YLuCo4Ge4 (Cmmm)
functional: HSE
volume: 15.2 Å³/atom

La2CuSbS5 (Ima2)
functional: r2SCAN+D4
volume: 21.3 Å³/atom

Si2CSn (Fmm2), (010) biaxial strain, ε = +3%
functional: PET-OMAD-S (machine-learned potential)
volume: 19.2 Å³/atom

InGa2AlAs4 (I-4)
functional: PET-OMat-S (machine-learned potential)
volume: 25.1 Å³/atom